Simulation summary

* dissociation of adsorbed SiCl4 into SiCl3* and Cl* on Si-terminated CoSi2(111) bearing 1.3 ⁱPr-amd per nm², 1.49 nm² cell, iPr-amd: N,N'-diisopropylacetamidinate: rev-vdW-DF2 (remark: the saddle is mainly another motion than the bond's breaking) r(Cl···Si) of the scissile bond in the transition structure 2.13 Å, imaginary frequency of the transition state (magnitude, rigid slab) 54 cm⁻¹, Q_ads^TS (Bader, net) -0.56 e, ZPE difference between transition state and initial state -0.03 eV
* dissociation of adsorbed SiBrCl2 to adsorbed SiBrCl and Cl on Sc/Si-terminated ScSi(010) (unit cell with c < a < b): rev-vdW-DF2 (remark: the barrier may be too low, as DFT didn't follow the whole path) r(Cl···Si) of the scissile bond in the transition structure 2.59 Å, imaginary frequency of the transition state (magnitude, rigid slab) 15 cm⁻¹, Q_ads^TS (Bader, net) -1.20 e, ZPE difference between transition state and initial state -0.01 eV
* the reaction Si2Cl6* → SiCl2SiCl3* + Cl* on Si-terminated C54-TiSi2(111) precovered with 3.3 (Cp) per nm², 1.82 nm² cell: rev-vdW-DF2 (remark: the barrier may be too high, as the path starts above the reactants' lowest state; the barrier may be too low, as DFT didn't follow the whole path) r(Cl···Si) of the scissile bond in the transition structure 2.48 Å, imaginary frequency of the transition state (magnitude, rigid slab) 125 cm⁻¹, Q_ads^TS (Bader, net) -0.63 e, ZPE difference between transition state and initial state -0.05 eV